Calculated properties

crystal, symmetry, system, theory, remark, result
strontium digermanide, Pnma, -, r2SCAN+rVV10, -, density 4.85 g/cm^3; formation energy with respect to competing phases 24 meV per atom; atomization energy per atom 3.93 eV/atom
BaMgO2 (barium magnesium oxide), P3_121, (10-12) face, "HSE06, as a correction to r2SCAN", about 1.5 eV more on a face of like energy, HSE06 ionization potential of the most stable surface 4.43 eV; HSE06 electron affinity -0.33 eV
YHfNbO6 (yttrium hafnium niobium oxide), P2/c, -, r2SCAN, -, cell volume per atom 11.9 Å³ per atom
MgS, P4/m, (110) surface, r2SCAN, -, E_surf 0.77 J/m^2
intermetallic YZrMnAl3, P6_3mc, -, r2SCAN, -, net magnetic moment μ 0.00 μ_B/atom
Sr4GeTe2, I-42d, -, r2SCAN+rVV10, -, enthalpy of formation -1.41 eV/atom
Pt3Si (platinum silicide), Cmcm, (1 5 1) face, r2SCAN, "on (151), O next to Si, H to Pt", H2O dissociation barrier starting from the gas-phase molecule at the r2SCAN level 0.05 eV; r2SCAN H2O* dissociation barrier 0.49 eV; r2SCAN TS energy for H2O dissociation relative to the gas-phase molecule and clean surface 0.05 eV; dissociative chemisorption energy of H2O with fragments on neighbouring sites at the r²SCAN level -0.74 eV
Li3Ga3N4, I-42m, -, HSE06, -, enthalpy of formation -0.42 eV/atom
Lu2FeIr5B2 (lutetium iron iridium boride), P4/mbm, "double counting: fixed, kelvin: 600", "r2SCAN+DMFT at 600 K with a fixed double counting, paramagnetic", -, DMFT gap in the paramagnetic phase 0.0 eV
Ga2(CO3)3, R-3c, -, HSE06, -, calculated E_g 6.13 eV
NaLuPt6Au2B2, P6/mmm, (0001) surface, r2SCAN, -, E_surf 1.24 J/m^2
TiWFe2Os2Al2, I-42d, -, r2SCAN, -, enthalpy of formation -0.39 eV/atom